First-principles data

ZnMgSi2P4 [P21, monoclinic] was studied in r2SCAN+rVV10, where its K0 equals 87 GPa. Within r²SCAN, Ni3Be2Si2 [R3m] is found to have an electron-phonon resistivity at 300 K of 8.5 uOhm cm. Within HSE06, SrSiO3 (strontium metasilicate) [Pm-3m, cubic] (temperature: 300) is found to have a lattice thermal conductivity (LTC) along the highest-LTC direction, HSE06-BTE, 300 K of 17.32 W/mK, a Tr(κL)/3 of the isotope-pure crystal at 300 K from the phonon Boltzmann equation with HSE06 of 17.44 W/mK, a 4ph share of the total scattering rate of heat-carrying phonons at 300 K (HSE06 phonon BTE) of 5.0 %, a Λ50 at 300 K (phonon BTE, HSE06) of 31.5 nm, a lattice thermal conductivity along the a axis at 300 K from the Boltzmann transport equation with HSE06 of 17.32 W/mK and a κph,b (300 K, HSE06 BTE) of 17.32 W/mK. Within r²SCAN, Zr2NbBeB5 [P3m1] is found to have an E_f of -0.90 eV atom⁻¹. WHgS2 [P-6m2, hexagonal] (compare: mixture) was studied in RPBE, where its RPBE equilibrium volume equals 30.82 Å³ per atom and its ΔEf (RPBE) equals -0.505 eV atom⁻¹. Within r²SCAN, GaIn2Ni3 [P-6m2, hexagonal] is found to have a net magnetization of 0.00 μB/atom. MnSiN2 (manganese silicon nitride) [I-42d, tetragonal] (temperature: 300) was studied in Boltzmann equation in the hybrid HSE06, where its average fractional linewidth Γ/ω at T = 300 K from the HSE06 phonon BTE equals 0.50 % and its proportion of lattice thermal conductivity due to interband phonon tunnelling at 300 K (Boltzmann transport, HSE06) equals 0.29 %. Within r²SCAN, Al2CS [I-42d, tetragonal] is found to have a mass per unit volume of 2.67 g/cc, a formation energy with respect to competing phases of -23 meV atom⁻¹ and an E_coh per atom of 5.16 eV atom⁻¹. Within HSE06, Be4As2Te [I-4m2, tetragonal] is found to have a calculated band-gap energy of 1.38 eV. NaGeTe2 [P2/c] was studied in r2SCAN+rVV10, where its net magnetization equals 0.00 μB/atom. A (201) slab of Cu2Ni2MnGd [Cmmm, orthorhombic] was studied in r²SCAN, where its E_vac − EF equals 3.73 eV. Re2CrBa4LiO12 [R-3m, rhombohedral] (double counting: following, bands: r2scan, kelvin: 600) was studied in r2SCAN+DMFT at 600 K (remark: with mostly assumed scattering), where its paramagnetic PF (DMFT, 600 K) equals 2.3 μW/(cm K²) and its electronic contribution to the thermal conductivity of the paramagnetic phase at 600 K (DMFT) equals 3.6 W/mK. Within AMSET without the carriers' screening of phonons (r2SCAN's bands fitted to HSE06's, with spin-orbit coupling), SnWO4 (stannous tungstate) [Pnna, orthorhombic] (temperature: 900, bands: hse06, carriers: electrons, doping: 19) is found to have a S (AMSET, ne = 10¹⁹ cm⁻³, T = 900 K) of -509 μV/K, an AMSET power factor at 900 K and optimal electron doping of 3.2 μW/(cm K²), a peak n-type thermoelectric power factor S²σ at 900 K along the most favorable axis, from AMSET of 6.2 μW/(cm K²), an n-type power factor anisotropy at 900 K (AMSET, best-axis peak over worst-axis value at the same doping) of 50.1 and a ZT at optimal n-type doping (T = 900 K, assumed κL) of 0.25. Within HSE06, without spin-orbit coupling, CuBS2 [Cc, monoclinic] is found to have a calculated band gap energy Eg of the photodiode material of 1.26 eV. Within r²SCAN, KNa4Ca4As4O16F [I-4, tetragonal] is found to have a mass per unit volume of 3.59 g/cc, a formation energy with respect to competing phases of 15 meV atom⁻¹ and an E_coh per atom of 4.70 eV atom⁻¹. Within r2SCAN+U, Ni4CuO5 [C2/m, monoclinic] is found to have an average volume per atom of 9.3 Å³ per atom.